PbSO4 (Pnma): theory against experiment

### Formation energy
| source | value | notes |
|---|---|---|
| expt. | -918.4 kJ/mol, or -1.586 eV/atom | formation enthalpy, BaSO4 type, 298 K |
| expt. | -219.9 kcal/mol, or -1.589 eV/atom | formation enthalpy, BaSO4 type, 298 K |
| r2SCAN | -1.554 eV/atom | calculated |
| r²SCAN+rVV10 | -1.597 eV/atom | calculated |

### Cohesive energy
| source | value | notes |
|---|---|---|
| expt. | 2390.4 kJ/mol, or 4.1291 eV per atom | 298 K |
| r²SCAN+rVV10 | 4.53 eV/atom | calculated |
| r2SCAN | 4.41 eV/atom | calculated |

### Density
| source | value | notes |
|---|---|---|
| expt. | 6.2 g/cm³ | anglesite, given as specific gravity |
| expt. | 6.4 g/cm³ | anglesite, specific gravity |
| expt. | 6.3 g/cm³ | anglesite, approximate value |
| r2SCAN | 5.75 g/cm³ | calculated |
| r²SCAN+rVV10 | 5.88 g/cm³ | calculated |